formula  symmetry  case  functional  remark  result
non-crystalline In–Ga–Zn oxide with [In]:[Ga]:[Zn] = 4:2:3  -  Zn atom (neighbours O at 1.92, 1.94 and 1.96 Å; H at 1.70 Å; nearest metal Ga at 2.95 Å; 1.7 Å from the defect) at an O vacancy holding one H (charge -1; as H on metal; the missing O was bonded to 2 In and 1 Zn; nearest metals In at 1.7 Å, In at 2.1 Å, Zn at 2.1 Å, In at 3.4 Å and In at 3.5 Å)  HSE06 on r2SCAN geometries  such values missed their lab check; a learned potential made the glass; metals trap two of the electrons, and in HSE06 such forms are almost never as stable as charge +1  ⁶⁷Zn NQCC (C_Q) 24.9 MHz; EFG asymmetry parameter η 0.72
cleavage of SiFCH3* into CH3* and SiF* on IrSi(011) terminated by Si (axis convention b < a < c)  -  -  r2SCAN+rVV10//rev-vdW-DF2  the same calculation in rev-vdW-DF2 missed its lab check  reaction barrier measured from the adsorbed reactant 0.94 eV
the aqueous oxidation of the Si-Ge bond of SiH2(GeH3)-GeH3 (a cluster model of SiGe) by H2O2 with NH3  -  3 further explicit waters, etchant at 1 mol/L, its parts already together, multistep oxidation  LC-ωPBE-D3(BJ)/SMD//B3LYP-D4  this method missed its lab check; ωB97M-V's barriers for Ge and SiGe are far above those from measured etch rates  activation free energy at 25 °C (largest rise from the reactants or any earlier minimum) 114.0 kJ mol⁻¹; base-10 logarithm of the per-bond Eyring rate in s⁻¹ at 25 °C and a pre-associated etchant concentration of 1 mol L⁻¹ -7.2
CHCHCHCHC adsorbed on the Al-terminated (110) surface of γ-TiAl  -  -  rev-vdW-DF2  -  Bader charge on the adsorbate (net) -3.26 e; change in work function due to adsorption of one adsorbate per 1.37 nm² -0.26 eV; highest adsorbate normal-mode frequency (harmonic approximation) 3070 1/cm
gaseous Rh(NH2)2Cl(CO)2  -  -  ωB97X-D3(BJ)  -  dipole moment 3.41 D
c-BN  -  boron vacancies, charge state -3, free-carrier scattering neglected, defect concentration 1 × 10²⁰ cm⁻³  r2SCAN + T-matrix and Boltzmann transport  this method missed its lab check on dopants that give free carriers; the defect's scattering is probably a little low; a lower structure may have been missed; this charge state may not be the stable one  lattice contribution to the thermal conductivity at 200 K 879 W/m-K; lattice contribution to the thermal conductivity at 400 K 331 W/m-K; lattice contribution to the thermal conductivity at 600 K 252 W/m-K
CH3N(CH3)CHO adsorbed on the Cu(111) surface  -  -  detailed balance with unit sticking on rev-vdW-DF2  this method missed its lab check on binding energies  log10 of the desorption rate constant in s⁻¹ at 200 °C 10.5; log10 of the desorption rate constant in s⁻¹ at 300 °C 11.5; log10 of the desorption rate constant in s⁻¹ at 400 °C 12.1
reaction Ir(MeCp)(chd)* → Ir(cyclo[C(CH2)CHCHCHCH])(chd)* + H* on Ir(211)  -  chd: 1,3-cyclohexadiene  rev-vdW-DF2  this method missed its lab check  reaction barrier measured from the adsorbed reactant 1.42 eV; transition-state energy referenced to the vapour-phase reactant -3.49 eV
non-crystalline In–Ga–Zn oxide with [In]:[Ga]:[Zn] = 3:2:1  -  Zn atom (bonded to 5 O; 2.55 Å from the defect) at interstitial H (charge +1; as a hydroxyl; nearest metals Ga at 2.4 Å, Zn at 2.5 Å, Ga at 3.1 Å, In at 3.2 Å and Zn at 3.7 Å)  r2SCAN  not checked against measurements; a learned potential made the glass; without the cell's charged background, about 0.2 eV higher per unit of positive charge; with the core hole its sign may differ  initial-state Zn 1s core-level binding energy shift relative to the Zn average in the defect-free film -0.35 eV; initial-state Zn 1s core-level binding energy shift relative to the same atom in the defect-free structure 0.27 eV
EI fragmentation GaCl(OH)2 + e⁻ → [OH]⁺ + GaCl(OH) + 2e⁻ (gas phase)  -  -  r2SCAN-D4//ωB97X-D3(BJ)  not checked against measurements  thermochemical threshold at 0 K 17.11 eV
α-cristobalite SiO2(101) with 2.4 trimethylsilyl-capped oxygen atoms and 2.4 OH groups per nm²  -  band of the symmetric C-H stretch of CH3 bonded to Si (12 modes per cell), simulation cell of 1.6 nm²  r2SCAN+rVV10  such values missed their lab check in r2SCAN+rVV10; one of several forms of this termination  intensity-weighted ⟨ν̃_harm⟩ 3019 1/cm; band position with Morse anharmonic correction 2892 1/cm; harmonic wavenumber ν̃ of the deuterated analogue (D instead of H) 2170 1/cm
second transition state in the aqueous cleavage of the Ga-As bond of Ga(OH)2(H2O)-AsH2 (a cluster model of GaAs) by acid hydrolysis with H3O⁺  -  2 further explicit waters, etchant at 1 mol/L, hydrolysis; at this point: Ga-As breaks  ωB97M-V/SMD//B3LYP-D4  -  Ga-As WBO (bond to leaving group) 0.09; net atomic charge of the gallium centre from intrinsic atomic orbitals 1.40 e; IAO charge on the leaving As 0.14 e
the reaction 9/4 RhSi(s) + SiH3Cl(g) → 3/4 Rh3Si4(s) + 1/4 SiCl4(g) + 3/2 H2(g)  -  -  rev-vdW-DF2  not checked against measurements  ΔE_elec of reaction -0.23 eV; Gibbs reaction energy at 200 °C, all gases at 1 bar each -0.56 eV; Gibbs reaction energy at 300 °C, all gases at 1 bar each -0.61 eV; Gibbs reaction energy at 400 °C, all gases at 1 bar each -0.68 eV
crystalline germanium (Fd-3m) with 2.0×10²⁰ cm⁻³ of boron impurities occupying 0.463% of the lattice sites  -  host at its undoped r2SCAN lattice constants, with an ordered array of neutral impurities  r2SCAN  not checked against measurements  theoretical bandgap variation arising from impurity-induced lattice strain alone 0.015 eV
peroxide center from intrinsic hole trapping (q = +2) in amorphous indium-gallium-zinc oxide with a metal atom ratio of 2:1:3  -  charge +2, as a peroxide ion, with O bonded to In at 2.20 Å, In at 2.23 Å, In at 2.41 Å, and O bonded to Zn at 2.05 Å, In at 2.11 Å  r2SCAN  a learned potential made the glass  length of the O-O bond 1.518 Å; highest harmonic LVM wavenumber of the defect in a rigid host 794 1/cm; average net Bader charge on that O -0.71 e
free-standing (-111) slab of monoclinic (P21/c) ZrO2 with 3 cation layers  -  each face losing 4 O per 44 Å² and gaining 2 F for every O lost  one-shot HSE06 on r2SCAN+rVV10 orbitals and geometries  not checked against measurements; the k-mesh can miss a band edge  electron affinity (EA) based on the bulk conduction band edge, averaged over the top and bottom surfaces 5.10 eV
crystalline germanium (Fd-3m) with 6.8×10²⁰ cm⁻³ of boron impurities occupying 1.56% of the lattice sites  -  neutral dopants arranged periodically, fixed undoped r2SCAN cell, without spin-orbit interaction, Ec evaluated at L  r2SCAN  not checked against measurements  VBM energy of the doped crystal relative to the pristine VBM, after alignment at the host cores 0.048 eV; spectral weight PKm(k) of the valence band edge state 99 %; B contribution to the valence band maximum 1.2 %; dopant-induced CB edge shift (host-core reference) 0.021 eV; spectral weight retained by the conduction band edge 99 %; B contribution to the conduction band minimum 0.6 %
amorphous Si3N4 with 4.3 NH2 and 4.3 NH per 100 Å² of surface  -  reaction N-H* + Ta(NMe2)5 → N-Ta(NMe2)4* + HNMe2 (Ta(NMe2)5 = pentakis(dimethylamido)tantalum), supercell area of 1.16 nm²  r2SCAN+rVV10  one patch of a glass that a learned potential made; the slab has a lower form  partial charge of the reacting H atom at the transition state from Bader analysis 0.47 e; partial charge of the reacting Ta atom at the transition state from Bader analysis 2.69 e
SiClF3 on Si-terminated RhSi(011) in the MnP structure, indexed with b < a < c  -  -  optB88-vdW//rev-vdW-DF2  the same calculation in rev-vdW-DF2 missed its lab check on binding energies  adsorption free energy in the harmonic approximation at 200 °C and 10 Pa 0.76 eV; adsorption free energy in the harmonic approximation at 300 °C and 10 Pa 0.99 eV; adsorption free energy in the harmonic approximation at 400 °C and 10 Pa 1.21 eV
amorphous hydrogenated silicon-rich nitride (SiN:H) with 13 atomic percent hydrogen (simulation cell Si52N56H16)  -  reaction Si-N + HF → Si-F + H-N of one molecule with one Si-N bond, bond selected as typical, Si–N distance 1.75 Å, first shell of 4 N for the attacked Si and 3 Si for the leaving N, Si–N–Si angles involving the bond 118°, 127°  PBE0-D3(BJ) on r2SCAN+rVV10 geometries  the glass is a bond-switching model; the attacked bond doesn't fully break; a higher saddle may lie on the way  theoretical Γ-point band gap of the cell at the transition state 4.01 eV
gas-phase reaction SeHEt → SeH + Et  -  -  a collision-limit estimate on r2SCAN-D4//PBE0-D3(BJ)  not checked against measurements  log10 of the upper limit to the high-pressure-limit rate constant (s⁻¹) at 200 °C -8.6; log10 of the upper limit to the high-pressure-limit rate constant (s⁻¹) at 300 °C -4.0; log10 of the upper limit to the high-pressure-limit rate constant (s⁻¹) at 400 °C -0.7
free-standing (101) slab of polar orthorhombic (Pca21) Hf0.5Zr0.5O2 with 8 cation layers  -  polar axis c, Hf and Zr in alternate planes, at -1.5% biaxial strain, with 1 × (OH⁻ added on the positive face and H⁺ added on the negative face) per 36 Å² cell  r2SCAN+rVV10  not checked against measurements  layer-averaged cation Bader charge (cation layer 7, numbered from the positive face of the polarisation) 2.66 e; layer-averaged cation Bader charge (cation layer 8, numbered from the positive face of the polarisation) 2.60 e
CuAu-ordered GaAlAs2  -  point defect B_As, alloy with an ordered atomic arrangement  r2SCAN with HSE06 band edges  -  (−/2−) thermodynamic transition level above the valence band edge 0.47 eV; (−/2−) thermodynamic transition level below the conduction band edge 1.38 eV
SrTiO3 perovskite  -  (111) film clamped to the lattice of SrNbO3, space group Cc, pseudocubic axes a ≤ b ≤ c, single domain at 0 K and fixed strain  LDA  the same calculation in r2SCAN+rVV10 missed its lab check; seems to include a switch that may be irreversible; the cell is polar, so this may be a frozen ferroelectric's response; r2SCAN+rVV10 missed a lab check of how strain shifts anatase's soft mode; omits the quantum motion that keeps real SrTiO3 non-polar  change in out-of-plane polarization from 0 to 1 MV/cm, for the softer sign of the field 20.63 μC/cm2; volumetric energy storage density (ESD) at 1 MV/cm across the film thickness in the softer bias polarity 2.85 J/cm³
LuCoGa5  #123  after r2SCAN structural relaxation  HSE06  -  specific Sharvin conductance, (001) plane 0.339 ×10¹⁵ S/m²; specific Sharvin conductance, (100) plane 0.489 ×10¹⁵ S/m²; specific Sharvin conductance, (110) plane 0.526 ×10¹⁵ S/m²; specific Sharvin conductance, (101) plane 0.467 ×10¹⁵ S/m²; specific Sharvin conductance, (111) plane 0.499 ×10¹⁵ S/m²
rhombohedral BaTiO3  -  point defect Cu_Ti  r2SCAN with HSE06 band edges  a further charge may be stable; this method missed its lab check  max. stable charge state q 0.00 e; lowest stable charge state -3 e
reaction Ru(acac)(CO)2* → Ru(acac)(CO)* + CO* on Ru(10-11)  -  acac: acetylacetonate  harmonic transition-state theory on r2SCAN+rVV10//rev-vdW-DF2  the same calculation in rev-vdW-DF2 missed its lab check on barriers; only an estimate, as no saddle converged  log10 of the rate constant of the forward reaction in s⁻¹ at 200 °C 12.3; log10 of the rate constant of the forward reaction in s⁻¹ at 300 °C 12.4; log10 of the rate constant of the forward reaction in s⁻¹ at 400 °C 12.4; log10 of the reverse rate constant in s⁻¹ at 300 °C, per site at unit coverages 7.8
the reaction Rh(CH2CHCH2)* + H* → Rh* + CH3CHCH2* on Rh(111)  -  -  rev-vdW-DF2  this method missed its lab check; the saddle is only one stage's, and another may be higher; DFT didn't follow the whole path  activation barrier with respect to the separately adsorbed reactants 0.74 eV
H-terminated Si(111) with one H per top-layer Si atom  -  etch step (*Si)2SiF2 + HF(g) + H2O(g) → (*Si)SiF3 + *SiH + H2O(g) (HF breaking the Si-Si back bond, with H2O as the proton's relay; once the site has reacted with 1 HF), cell area 1.15 nm²  HSE06-D3(BJ)//r2SCAN+rVV10  not checked against measurements  total adsorption energy of both molecules before reaction, negative if bound -0.71 eV; ΔE (separated reactants → separated products) -1.03 eV; reaction energy to the adsorbed products, referenced to the separated reactants, excluding desorption -1.21 eV; E_des of the gaseous product 0.18 eV
Ti(NH)Br3* → TiNBr3* + H* on N/Ti-terminated TiN(100)  -  -  harmonic transition-state theory on RPBE//rev-vdW-DF2  -  log10 of the rate constant of the forward reaction in s⁻¹ at 200 °C -3.7; log10 of the rate constant of the forward reaction in s⁻¹ at 300 °C -0.8; log10 of the rate constant of the forward reaction in s⁻¹ at 400 °C 1.2; log10 of the reverse rate constant in s⁻¹ at 300 °C, per site at unit coverages 6.7
aqueous Ge–Si oxidation reaction between H2SO5 and the GeH2(SiH3)–SiH3 molecular cluster model of SiGe  -  3 extra explicit H2O, preassociated etchant at 1 mol/L, concerted oxidation  ωB97M-V/SMD//B3LYP-D4  this method missed its lab check  reactant complex (RC) electronic energy relative to infinitely separated reactants -23.4 kJ mol⁻¹; electronic energy of the transition state relative to the separated reactants (Ge-O forms, Si-O forms, Ge-Si breaks, O-O breaks and 2 H transfers) 83.3 kJ/mol; Eel(product complex) − Eel(separated reactants) -476.9 kJ mol⁻¹
bilayer of a-Al2O3 on top of a-InGaZnO4  -  Al atom (bonded to 4 O at 1.78 to 1.83 Å; 2.2 Å from the defect's centre; 1.2 Å into the amorphous Al2O3 from the interface) at an O vacancy (charge +2; 0.4 Å into the amorphous Al2O3 from the interface) in a stack  r2SCAN ΔSCF on HSE06 geometries  atoms' shifts narrowly missed their lab check; one small model of the interface; includes a wider rearrangement of the stack; atoms move off their sites; the frozen core made Al's shifts 12% off in test molecules  Al 2p BE shift (reference: mean peak position inside the amorphous Al2O3, defect absent) 0.70 eV